Computed values

According to transition-state theory on optB88-vdW//r2SCAN+rVV10, the reaction BuNH2 → C4H10N* + H* (by N-H scission, opening one of the surface's Si-O bonds; BuNH2 = butylamine) on methylated amorphous SiO2 (a model of SiOCH), with 2.8 Si-CH3 and 1.4 OH per nm² (1.45 nm² cell, gas at 10 Pa) (remark: r2SCAN+rVV10 missed its lab check on sticking probabilities; a lower path may exist; one patch of a glass that a learned potential made; the product can fall back, so it assumes a further step that takes 1 s; the slab may have a lower form; with estimated vibrations) has a lg(r<sub>net</sub> / s⁻¹) per site, competing pathways excluded, T = 150 °C of -7.4, a lg(r<sub>net</sub> / s⁻¹) per site, competing pathways excluded, T = 250 °C of -8.4, a lg(r<sub>net</sub> / s⁻¹) per site, competing pathways excluded, T = 350 °C of -9.3 and a lg(r<sub>net</sub> / s⁻¹) per site, competing pathways excluded, T = 450 °C of -10.0.

At the transition-state theory on ωB97M-V//r2SCAN+rVV10 level, the reaction [C5H9O2]* + HfCp(NMe2)3 → NMe2* + [C5H9O2]Hf(C5H5)(NMe2)2 (HfCp(NMe2)3 = (cyclopentadienyl)tris(dimethylamido)hafnium) at a full inhibitor layer of pivalic acid (bound by tBuCOOH + NH2* → C5H9O2* + NH3; 3.4 per nm²), less one molecule per cell, on amorphous Si3N4 with 4.3 NH2 and 4.3 NH per nm² (1.16 nm² cell, gas at 10 Pa) (remark: not checked against measurements; from a constrained structure, not a true saddle; its edge-sharing tetrahedra may be unusually reactive; one patch of a glass that a learned potential made; the final products' energy is unknown; the slab has a lower form; with estimated vibrations) shows a lg(r<sub>net</sub> / s⁻¹) per site, competing pathways excluded, T = 150 °C of -43.9, a lg(r<sub>net</sub> / s⁻¹) per site, competing pathways excluded, T = 250 °C of -36.4 and a lg(r<sub>net</sub> / s⁻¹) per site, competing pathways excluded, T = 350 °C of -31.2.

According to transition-state theory on rev-vdW-DF2//r2SCAN+rVV10, the reaction C7H5O* + H2O → benzaldehyde + OH* at a full inhibitor layer of benzaldehyde (bound by benzaldehyde → C7H5O* + ½ H2; 2.5 per nm²) on clean Ru(0001) surface (cell footprint 1.57 nm², gas pressure set to 10 Pa) (remark: r2SCAN+rVV10 missed its lab check on layers' densities and losses; includes a rearrangement of the surface; the loss may only thin the layer; with estimated vibrations) has a lg(r<sub>net</sub> / s⁻¹) per site, competing pathways excluded, T = 150 °C of -21.4, a lg(r<sub>net</sub> / s⁻¹) per site, competing pathways excluded, T = 250 °C of -15.9, a lg(r<sub>net</sub> / s⁻¹) per site, competing pathways excluded, T = 350 °C of -12.1 and a lg(r<sub>net</sub> / s⁻¹) per site, competing pathways excluded, T = 450 °C of -9.4.

According to transition-state theory on optB88-vdW//r2SCAN+rVV10, the reaction [C4H9S]* + TaCl5 → Cl* + [C4H9S]TaCl4 at a full inhibitor layer of butanethiol (bound by BuSH → C4H9S* + ½ H2; 5.9 per nm²) on clean Mo(110) surface (cell footprint 1.54 nm², gas pressure set to 10 Pa) (remark: not checked against measurements; an inhibitor lifts off the surface, over an unknown barrier; from a constrained structure, not a true saddle; includes a rearrangement of the surface; the separated products may be too high; the top may be a constrained point on the way into the layer; with estimated vibrations) has a lg(r<sub>net</sub> / s⁻¹) per site, competing pathways excluded, T = 250 °C of -14.2, a lg(r<sub>net</sub> / s⁻¹) per site, competing pathways excluded, T = 400 °C of -11.2 and a lg(r<sub>net</sub> / s⁻¹) per site, competing pathways excluded, T = 550 °C of -9.3.

At the transition-state theory on HSE06-D3(BJ)//r2SCAN+rVV10 level, the reaction [C5H9O2]* + HfCp(NMe2)3 → NMe2* + [C5H9O2]Hf(C5H5)(NMe2)2* (HfCp(NMe2)3 = (cyclopentadienyl)tris(dimethylamido)hafnium) at a full inhibitor layer of pivalic acid (bound by tBuCOOH + OH* → C5H9O2* + H2O; 3.3 per nm²) on amorphous HfO2 with 6.7 OH per nm² (1.19 nm² cell, gas at 10 Pa) (remark: not checked against measurements; from a constrained structure, not a true saddle; one patch of a glass that a learned potential made; the final products' energy is unknown; with estimated vibrations) shows a lg(r<sub>net</sub> / s⁻¹) per site, competing pathways excluded, T = 150 °C of -34.7, a lg(r<sub>net</sub> / s⁻¹) per site, competing pathways excluded, T = 250 °C of -29.5 and a lg(r<sub>net</sub> / s⁻¹) per site, competing pathways excluded, T = 350 °C of -25.9.

At the transition-state theory on rev-vdW-DF2//r2SCAN+rVV10 level, the reaction [C4H4N]* + MoO2Cl2 → Cl* + [C4H4N]MoO2Cl* at a full inhibitor layer of pyrrole (bound by pyrrole → C4H4N* + ½ H2; 3.9 per nm²) on clean TiN (100) facet (cell footprint 1.78 nm², gas pressure set to 10 Pa) (remark: not checked against measurements; its electronic state is in doubt; other bonds change too; the product can fall back, so it assumes a further step that takes 1 s; with estimated vibrations) shows a lg(r<sub>net</sub> / s⁻¹) per site, competing pathways excluded, T = 250 °C of -2.4, a lg(r<sub>net</sub> / s⁻¹) per site, competing pathways excluded, T = 400 °C of -5.0 and a lg(r<sub>net</sub> / s⁻¹) per site, competing pathways excluded, T = 550 °C of -6.9.

According to transition-state theory on r2SCAN+rVV10, the reaction HfCp(NMe2)3 → Hf(C5H5)(NMe2)2* + NMe2* (HfCp(NMe2)3 = (cyclopentadienyl)tris(dimethylamido)hafnium) at a full inhibitor layer of isopropanol (bound by iPrOH → C3H7O* + ½ H2; 4.0 per nm²), less one molecule per cell, on clean W(110) surface (cell footprint 1.48 nm², gas pressure set to 10 Pa) (remark: not checked against measurements; a product has no bond to the surface, and might desorb; an unconfirmed saddle; the inhibitors move aside, over an unknown barrier; the product can fall back, so it assumes a further step that takes 1 s; with estimated vibrations) has a lg(r<sub>net</sub> / s⁻¹) per site, competing pathways excluded, T = 150 °C of -28.2, a lg(r<sub>net</sub> / s⁻¹) per site, competing pathways excluded, T = 250 °C of -26.2 and a lg(r<sub>net</sub> / s⁻¹) per site, competing pathways excluded, T = 350 °C of -25.2.

At the transition-state theory on HSE06-D3(BJ)//r2SCAN+rVV10 level, the reaction O-H* + HfCp2Cl2 → O-Hf(C5H5)Cl2* + CpH (HfCp2Cl2 = dichlorobis(cyclopentadienyl)hafnium) on amorphous Al2O3 with 7.2 OH per nm² (1.11 nm² cell, gas at 10 Pa) (remark: r2SCAN+rVV10 missed its lab check on sticking probabilities; one patch of a glass that a learned potential made; the slab has a lower form; with estimated vibrations) shows a lg(r<sub>net</sub> / s⁻¹) per site, competing pathways excluded, T = 150 °C of 1.2, a lg(r<sub>net</sub> / s⁻¹) per site, competing pathways excluded, T = 250 °C of 2.5, a lg(r<sub>net</sub> / s⁻¹) per site, competing pathways excluded, T = 350 °C of 1.8 and a lg(r<sub>net</sub> / s⁻¹) per site, competing pathways excluded, T = 450 °C of 1.2.

At the transition-state theory on ωB97M-V//r2SCAN+rVV10 level, the reaction HfI4 → HfI3* + I* on amorphous TiO<sub>2</sub> with 4.1 OH/nm² (cell footprint 1.46 nm², gas pressure set to 10 Pa) (remark: r2SCAN+rVV10 missed its lab check on sticking probabilities; one patch of a glass that a learned potential made; other bonds change too; the product can fall back, so it assumes a further step that takes 1 s; with estimated vibrations) shows a lg(r<sub>net</sub> / s⁻¹) per site, competing pathways excluded, T = 150 °C of -8.7, a lg(r<sub>net</sub> / s⁻¹) per site, competing pathways excluded, T = 250 °C of -7.1, a lg(r<sub>net</sub> / s⁻¹) per site, competing pathways excluded, T = 350 °C of -6.1 and a lg(r<sub>net</sub> / s⁻¹) per site, competing pathways excluded, T = 450 °C of -5.4.

According to transition-state theory on HSE06-D3(BJ)//r2SCAN+rVV10, the reaction Ru(tmm)(CO)3 → Ru(tmm)(CO)2* + CO (Ru(tmm)(CO)3 = tricarbonyl(trimethylenemethane)ruthenium) on Cu2O(100) with 5.6 bridging OH per nm² (a model of copper's native oxide) (1.43 nm² cell, gas at 10 Pa) (remark: r2SCAN+rVV10 missed its lab check on sticking probabilities; the saddle may be that of another motion) has a lg(r<sub>net</sub> / s⁻¹) per site, competing pathways excluded, T = 150 °C of -14.2, a lg(r<sub>net</sub> / s⁻¹) per site, competing pathways excluded, T = 250 °C of -11.7, a lg(r<sub>net</sub> / s⁻¹) per site, competing pathways excluded, T = 350 °C of -10.0 and a lg(r<sub>net</sub> / s⁻¹) per site, competing pathways excluded, T = 450 °C of -8.8.

At the transition-state theory on r2SCAN+rVV10 level, the reaction [C4H10O3P]* + HfCl4 → Cl* + [C4H10O3P]HfCl3* at a full inhibitor layer of butylphosphonic acid (bound by BuPO3H2 → PC4H10O3* + ½ H2; 5.4 per nm²) on bare Cu(111) (1.48 nm² cell, gas at 10 Pa) (remark: not checked against measurements; a higher saddle may lie on the way; an inhibitor lifts off the surface, over an unknown barrier; from a constrained structure, not a true saddle; includes a rearrangement of the surface; the product can fall back, so it assumes a further step that takes 1 s; the top may be a constrained point on the way into the layer; with estimated vibrations) shows a lg(r<sub>net</sub> / s⁻¹) per site, competing pathways excluded, T = 150 °C of -11.6, a lg(r<sub>net</sub> / s⁻¹) per site, competing pathways excluded, T = 250 °C of -11.9 and a lg(r<sub>net</sub> / s⁻¹) per site, competing pathways excluded, T = 350 °C of -12.0.

At the transition-state theory on optB88-vdW//r2SCAN+rVV10 level, the reaction Ru(EtCp)(NC4H4) → Ru(EtCp)* + NC4H4* (Ru(EtCp)(NC4H4) = (ethylcyclopentadienyl)(pyrrolyl)ruthenium) on clean Co(0001) surface (cell footprint 0.84 nm², gas pressure set to 10 Pa) (remark: r2SCAN+rVV10 missed its lab check on sticking probabilities; crowded by its periodic images; from a constrained structure, not a true saddle; the adsorbed molecule has a nearly broken bond; the product can fall back, so it assumes a further step that takes 1 s; with estimated vibrations) shows a lg(r<sub>net</sub> / s⁻¹) per site, competing pathways excluded, T = 150 °C of -7.9, a lg(r<sub>net</sub> / s⁻¹) per site, competing pathways excluded, T = 250 °C of -6.3, a lg(r<sub>net</sub> / s⁻¹) per site, competing pathways excluded, T = 350 °C of -5.1 and a lg(r<sub>net</sub> / s⁻¹) per site, competing pathways excluded, T = 450 °C of -4.3.

According to transition-state theory on r2SCAN+rVV10, the reaction RuCp2 → Ru(C5H5)* + C5H5* (RuCp2 = bis(cyclopentadienyl)ruthenium) on clean NiAl (110) facet (cell footprint 0.92 nm², gas pressure set to 10 Pa) (remark: this method missed its lab check on sticking probabilities; a higher saddle may lie on the way; a lower path may exist; other bonds change too; the product can fall back, so it assumes a further step that takes 1 s; the saddle covers only part of the step; with estimated vibrations) has a lg(r<sub>net</sub> / s⁻¹) per site, competing pathways excluded, T = 150 °C of -10.2, a lg(r<sub>net</sub> / s⁻¹) per site, competing pathways excluded, T = 250 °C of -8.2, a lg(r<sub>net</sub> / s⁻¹) per site, competing pathways excluded, T = 350 °C of -6.8 and a lg(r<sub>net</sub> / s⁻¹) per site, competing pathways excluded, T = 450 °C of -6.7.

According to transition-state theory on HSE06-D3(BJ)//r2SCAN+rVV10, the reaction OH* + aniline → NHPh* + H2O on amorphous WO<sub>3</sub> with 4.1 OH/nm² (model of the native oxide on W) (cell footprint 1.46 nm², gas pressure set to 10 Pa) (remark: r2SCAN+rVV10 missed its lab check on sticking probabilities; an upper limit; from a constrained structure, not a true saddle; one patch of a glass that a learned potential made; with estimated vibrations) has a lg(r<sub>net</sub> / s⁻¹) per site, competing pathways excluded, T = 150 °C of -8.8, a lg(r<sub>net</sub> / s⁻¹) per site, competing pathways excluded, T = 250 °C of -7.3, a lg(r<sub>net</sub> / s⁻¹) per site, competing pathways excluded, T = 350 °C of -6.2 and a lg(r<sub>net</sub> / s⁻¹) per site, competing pathways excluded, T = 450 °C of -5.4.

According to transition-state theory on optB88-vdW//r2SCAN+rVV10, the reaction Hf(NMe2)4 → C8H23HfN4* + H* (by C-H scission; Hf(NMe2)4 = tetrakis(dimethylamido)hafnium) at a full inhibitor layer of (dimethylamino)trimethylsilane (bound by SiMe3(NMe2) → SiC3H9* + C2H6N*; 1.3 per nm²) on clean C54-TiSi<sub>2</sub>(001) surface (cell footprint 1.57 nm², gas pressure set to 10 Pa) (remark: not checked against measurements; assumes that the H is carried off; the slab has a lower form; with estimated vibrations) has a lg(r<sub>net</sub> / s⁻¹) per site, competing pathways excluded, T = 150 °C of -9.6, a lg(r<sub>net</sub> / s⁻¹) per site, competing pathways excluded, T = 250 °C of -9.2 and a lg(r<sub>net</sub> / s⁻¹) per site, competing pathways excluded, T = 350 °C of -8.8.